Computed values

- initially bare amorphous HfO2, then modified (O replaced by 2 Cl: 7.5 per nm²), recoil ejection of HfCl4 from the surface, kick along the outward normal to the group HfCl4 as a whole with ligands that it shared with its neighbours, which has 2 Hf-Cl and 1 Cl-Hf bonds to the surface and whose Hf lies 1.39 Å below the highest atom, 1.19 nm² cell at 0 K, one trajectory after a recoil of 5.693 eV: r2SCAN molecular dynamics (remark: a learned potential made the glass) normal component of the HfCl₄ kinetic energy after 29.04 fs 4.91 eV, normal component of the HfCl₄ kinetic energy after 59.04 fs 3.93 eV, normal component of the HfCl₄ kinetic energy after 95.04 fs 3.33 eV, normal component of the HfCl₄ kinetic energy after 131.04 fs 3.05 eV, normal component of the HfCl₄ kinetic energy after 167.04 fs 2.73 eV, normal component of the HfCl₄ kinetic energy after 206.04 fs 2.44 eV